Computed values

Within r2SCAN, CaNi4Cu in #187 is found to have a ħω_p (intraband, unscreened) of 4.03 eV, a ħω of the lowest plasmon of 8.42 eV, a plasmonic quality factor −ε1/ε2 at 633 nm of 0.47, a solar absorptance at zero transmittance of 36 %, a visible light transmittance of a 10 nm film of 26 % and a width of the photon-energy range with hyperbolic dispersion of 0.00 eV.